Ta$_4$FeAs (P4/mcc) was studied in DFT-r2SCAN, where its bulk modulus equals 217 GPa.

Within r2SCAN shifted to the HSE06 gap + SOC, K4TlF5 (I4/m) is found to have a n$_{⊥c}$ (λ = 589 nm) of 1.58 and a real part of the refractive index for E ∥ c at 589 nm of 1.60.

Within DFT-r2SCAN, PdPtZn$_2$ (P4/mmm) is found to have a modulus of elasticity in shear of 68.2 GPa, a Young modulus of 181 GPa, a ν of 0.33, a ρ of 12.8 g/cm³, a bulk modulus of 179 GPa and a Ranganathan–Ostoja-Starzewski anisotropy index of 0.76.

Sr$_2$Sc$_2$Bi$_2$As (I4/mmm) was studied in r2SCAN+rVV10, where its Sc quadrupolar coupling magnitude equals 46.7 MHz, its highest Sc NQR frequency equals 9.92 MHz, its electric field gradient V$_{zz}$ at Bi equals -8.03 ×10²¹ V/m², its bismuth electric field gradient (EFG) asymmetry parameter equals 0.00, its Bi quadrupolar coupling magnitude equals 82.0 MHz and its highest Bi NQR frequency equals 13.7 MHz.